RPBE-D3//r²SCAN+rVV10 run on SiH3(NMe2) adsorbed on α-cristobalite SiO2(101) with 4.9 OCH3 per nm², not dissociated, surface concentration 0.61E14 cm-2 (remark: not checked against measurements; at best metastable, as a reacted form is lower in r2SCAN+rVV10) finished: adsorption energy (negative if bound) = -0.36 eV
PBE0-D3(BJ)/SMD//B3LYP-D4 run on Si–O bond cleavage in Si(OSiH3)F2-OSiH3 (a cluster model of SiO2) by H3PO4 in aqueous solution, plus 2 explicit H2O, etchant conc. 1 M, proceeding associatively (remark: this method missed its lab check) finished: Gibbs energy of the reactant complex relative to the separated reactants (25 °C) = 29.7 kJ/mol, Gibbs energy of the first intermediate relative to the separated reactants (adduct, 25 °C) = 28.7 kJ/mol, Gibbs energy of the second intermediate relative to the separated reactants (adduct, 25 °C) = 52.1 kJ/mol, Gibbs energy of the third transition state relative to the separated reactants (Si-O breaks, 25 °C) = 63.3 kJ/mol, Gibbs energy of the product complex relative to the separated reactants (25 °C) = 26.0 kJ/mol
r2SCAN run on amorphous In-Ga-Zn oxide (In:Ga:Zn = 3:2:1), O atom (bonded to 3 In; 2.05 Å from the defect) at interstitial H (charge +1; as a hydroxyl; nearest metals Zn at 2.3 Å, In at 2.4 Å, In at 2.6 Å, In at 2.7 Å and In at 3.5 Å) (remark: such values missed their lab check; a learned potential made the glass) finished: quadrupole coupling C_Q of ¹⁷O = 4.77 MHz, field-gradient asymmetry η = 0.16
G0W0 from r²SCAN + r²SCAN relaxation energies run on cubic lanthana [Ia-3], P-for-La substitution, substitutional site 8a, coordination number 6 with O ligands, mean bond length at the site 2.45 Å (remark: r2SCAN misplaces the host's 4f levels; the host's gap may be too narrow; not converged with the cell's size; not checked against measurements) finished: transition level above valence band (+2/0) = 3.53 eV
r²SCAN ΔSCF on r²SCAN+rVV10 geometries run on clean GaN(10-10), F atom (bonded to Si; one of 2 alike) of intact adsorbed SiF4, surface coverage 1.01 nm⁻² (remark: not checked against measurements; partly dissociated, with a bond stretched by over 18%) finished: core-level F 1s binding-energy shift (relative to F bonded to Si in gaseous SiF4) = -3.08 eV, initial-state part of the F 1s shift (relative to F bonded to Si in gaseous SiF4) = -1.31 eV, final-state (screening) part of the F 1s shift (relative to F bonded to Si in gaseous SiF4) = -1.77 eV
HISS run on Si2N2O [Cmc21], O on N's site, net spin 0 μB at charge +1 and 1 μB at charge 0 (remark: one charge is never the lowest (negative U); one vibration describes it poorly; from an extrapolated curve; such barriers missed their lab check, and real ones can be far lower) finished: classical capture barrier from the configuration-coordinate curves (electron capture at charge +1) = 0.26 eV, Marcus capture barrier (electron capture at charge +1) = 0.08 eV, Marcus capture barrier (hole capture at charge 0) = 0.32 eV
r2SCAN run on Sb-doped InP (F-43m, 6.1×10²⁰ cm⁻³, 3.12% of P sites substituted), periodically repeated neutral impurity, at the pure host's r2SCAN+rVV10 lattice constants, SOC not included (remark: not checked against measurements) finished: dopant scattering potential for electrons (rms matrix element times cell volume, between states 0.93 Å⁻¹ apart and 0.90 eV from the band edge) = 61 eV Å³
harmonic transition-state theory on r²SCAN+rVV10//rev-vdW-DF2 run on HCOOH* dissociating to HCOO* + H* on Ru(0001) at 1.9 chd/nm², 1.59 nm² cell, chd: 1,3-cyclohexadiene (remark: the same calculation in rev-vdW-DF2 missed its lab check on clean surfaces' barriers; any barrier to entering the layer is left out) finished: log10 of the reaction probability per collision from the gas (300 °C, if the layer doesn't block it) = 0.0
DLPNO-CCSD(T)/CBS//B3LYP-D4 plus ωB97M-V/SMD solvation with no outer waters and a literature proton hydration energy run on aqueous equilibrium [Sc(NH2OH)(H2O)6]³⁺ ⇌ [Sc(NH2O)(H2O)5]²⁺ + H2O + H⁺, ligand, in any protonation state: hydroxylamine (remark: the same calculation in ωB97M-V/SMD missed its lab check; the method's mean absolute error on like measurements is 4.4 log units) finished: pKa at 25 °C = -2.8
HSE06 run on w-aluminum nitride, Sc-Y pair (Sc(Al)–Y(Al)), charge -1, spin 1/2, about C1 symmetry, nucleus: Al with 4 N at 1.85 to 1.90 Å, 3.16 Å from the atom with the most spin finished: quadrupole coupling eQVzz/h of ²⁷Al = -2.96 MHz, field-gradient asymmetry η = 0.34, net spin on the atom (in its Voronoi cell) = 0.006 electrons, net s spin on the atom (in its PAW sphere) = 0.003 electrons, net p spin on the atom (in its PAW sphere) = 0.002 electrons
LDA run on Pca2₁ Hf0.5Zr0.5O2 with Al on 3.12% and P on 3.12% of the cation sites, relaxed lattice parameters and positions (zero stress), one Hf15Zr15AlPO64 SQS, no configurational averaging finished: mean static permittivity (at fixed strain) = 23.2, static permittivity along the long axis a (at fixed strain) = 19.1, static permittivity along b (at fixed strain) = 25.0, static permittivity along the polar axis c (at fixed strain) = 25.6
rev-vdW-DF2 run on the reaction AlHF2* → AlF2* + H* on Al-terminated Ni2Al3(10-11) (remark: this method missed its lab check) finished: activation barrier from the adsorbed reactant = 0.48 eV, energy of the transition state relative to the gas-phase reactant = -1.86 eV